{"formula": "amorphous InGaZnO4 of low density (5.24 g/cm³)", "case": "Ga atom (bonded to 4 O; 3.55 Å from the defect) at interstitial H (charge +1; as a hydroxyl; nearest metals Ga at 2.3 Å, Zn at 2.6 Å, In at 2.6 Å, Zn at 3.1 Å and Zn at 3.4 Å)", "xc": "r²SCAN", "remark": "such values missed their lab check; a learned potential made the glass", "⁷¹Ga NMR quadrupolar coupling parameter C_Q [MHz]": 12.6, "η (EFG)": 0.62}
{"formula": "Ga₂O₃ in the amorphous phase", "case": "Ga atom (bonded to 4 O; to 5 O without the defect; 2.25 Å from the defect) at an O vacancy (charge +2; the missing O was bonded to 3 Ga; nearest metals Ga at 2.2 Å, Ga at 2.4 Å, Ga at 2.7 Å, Ga at 3.4 Å and Ga at 3.5 Å)", "xc": "r²SCAN", "remark": "such values missed their lab check; a learned potential made the glass", "⁷¹Ga NMR quadrupolar coupling parameter C_Q [MHz]": -22.1, "η (EFG)": 0.33}
{"formula": "amorphous 1:3:2 indium-gallium-zinc oxide", "case": "Ga atom (bonded to 4 O; 2.98 Å from the defect) at an O vacancy holding two H (charge 0; as two H on metals; the missing O was bonded to 2 In and 1 Ga; nearest metals In at 1.8 Å, Ga at 1.8 Å, In at 2.3 Å, Ga at 3.1 Å and Ga at 3.2 Å)", "xc": "HSE06 on r2SCAN geometries", "remark": "such values missed their lab check; a learned potential made the glass", "⁷¹Ga NMR quadrupolar coupling parameter C_Q [MHz]": 14.7}
{"formula": "amorphous In-Ga-Zn oxide (In:Ga:Zn = 2:2:1)", "case": "Ga atom (bonded to 5 O; 3.34 Å from the defect) at interstitial H (charge -1; as H on metal; nearest metals In at 1.8 Å, In at 2.1 Å, Ga at 3.3 Å, Zn at 3.4 Å and In at 3.6 Å)", "xc": "HSE06 on r2SCAN geometries", "remark": "such values missed their lab check; a learned potential made the glass; usually not the lowest form at this charge", "⁷¹Ga NMR quadrupolar coupling parameter C_Q [MHz]": -16.5}